- rhombohedral Y<sub>3</sub>Ag<sub>3</sub>ZrTe<sub>8</sub> (R-3m, No. 166): DFT-HSE06 calculated E<sub>g</sub>^dir 1.230 eV
- AgLi2PS4 (I-42m), +6.75% shear strain between [100] and [001]: DFT-HSE06 average distance from each atom to its closest neighbor 2.202 Å, minimum first-shell coordination distance d<sub>min</sub> of Ag 2.604 Å, longest Ag–X distance (X = first-shell neighbor) 2.630 Å
- tetragonal WRuNi<sub>2</sub> (I4/mmm, No. 139): DFT-PBEsol near-Fermi-level density of states (DOS, window half-width ≈ 0.2 eV) 1.085 states/eV per atom, Voigt–Reuss–Hill shear modulus 124.7 GPa, polycrystalline Young's modulus (Hill) 327.4 GPa, direction-averaged ω<sub>p</sub> 4.172 eV, ω<sub>p</sub> (basal plane) 4.178 eV, Drude plasma frequency for light polarized along c 4.161 eV
- wurtzite CdS (P63mc), +0.75% shear strain between [0001] and [1-100]: PET-OMat-S+D3(BJ) (machine-learned potential) lowest zone-center optical phonon frequency (negative if imaginary) 40.35 cm^-1, average lattice thermal conductivity at room temperature 11.74 W/m-K, in-plane (⊥ c) lattice thermal conductivity at room temperature 11.07 W/m-K, c-axis lattice thermal conductivity at room temperature 13.09 W/m-K, κ<sub>l</sub>,avg (300 K, no isotope scattering) 12.32 W/m-K; vs experiment: unstrained CdS (P63mc): thermal conductivity = 0.2 W/(cm K) (300 K); unstrained CdS (greenockite, P63mc): thermal conductivity = 14 W/(m K) (in the basal plane), thermal conductivity = 16 W/(m K) (along c)
- tetragonal BaLa<sub>3</sub> (P4/mmm, No. 123): PET-MAD-S 1.6 (machine-learned potential) Voigt–Reuss–Hill shear modulus 6.09 GPa, polycrystalline Young's modulus (Hill) 16.50 GPa, C<sub>11</sub> 36.30 GPa, C<sub>12</sub> 7.85 GPa, C<sub>13</sub> 15.53 GPa, C<sub>33</sub> 21.84 GPa
- rhombohedral Ga<sub>5</sub>N<sub>3</sub>As<sub>2</sub> (R3m, No. 160), (10-10) plane strained biaxially by +2%: DFT-r2SCAN total energy per atom referenced to zero strain 8.679 meV per atom, average in-plane stress (tensile positive) 4.438 GPa
- tetragonal Al<sub>3</sub>TiRh<sub>4</sub> (P4/mmm, No. 123): DFT-PBEsol near-Fermi-level density of states (DOS, window half-width ≈ 0.2 eV) 0.534 states/eV per atom
- orthorhombic CaLaSi<sub>2</sub> (Pmc2<sub>1</sub>, No. 26): r²SCAN+SOC near-Fermi-level density of states (DOS, window half-width ≈ 0.2 eV) 0.665 states/eV per atom